Computed values

[HSE06 hybrid DFT] Mg3Sr4 [P6/mmm, hexagonal], neutral O_i defect, 42 atoms/cell: density of states within about 0.4 eV of the Fermi level = 0.827 states/eV per atom
[DFT (PBEsol)] Heusler FeCo2Ge [Fm-3m]: density of states within about 0.4 eV of the Fermi level = 1.169 states/eV per atom, spin polarisation near the Fermi level = -67.26 %, largest spin moment on one atom = 2.749 μB
[PET-MAD-S 1.6 (machine-learned potential)] As3Pd4Sr2 [C2, monoclinic], neutral v_As defect (4-fold site), 36-atom simulation cell, with respect to the elemental phases: formation energy = 2.89 eV
[HISS] GeS, sheet (remark: doubtful): electron affinity = 3.81 eV
[DFT (PBEsol)] AgAlS2 [P3m1, trigonal], Hf_Ag defect, 1/9 substitution: substitution energy = 0.41 eV
[DFT (PBEsol)] La2Rh3Zn [R-3m, rhombohedral], Al_Zn defect, 1/4 substitution: density of states within about 0.4 eV of the Fermi level = 0.474 states/eV per atom
[B3PW91] BiIn2LaTe4 [P2/m, monoclinic], Ti_Bi defect, 1/4 substitution (remark: doubtful: the moment doesn't fit the electron count, so bands are partly filled on this k-mesh): net spin moment of the cell = 2 μB, largest spin moment on one atom = 1.518 μB
[r2SCAN meta-GGA] TiRuRhAl [F-43m], (110) surface, 6.4 Å film: theoretical band gap = 0.00 eV